Task: estimate the RPBE result for substitutional Mg (on Ti) at the (011) twin interface in Strukturbericht C54 TiSi₂ (solute loading 0.88 atoms nm⁻², a the shortest axis, c the longest) (remark: not checked against measurements).
Answer: segregation energy at the most favourable site relative to the corresponding bulk TiSi₂ site, negative if bound -0.64 eV